DFT results

Formula & Symmetry & Case & Functional & Energy in RPBE above the mixture of its competing phases [meV per atom] \\
\hline
Zr4N3 & C2/m & compare: mixture & RPBE against the same mixture relaxed again & -15 \\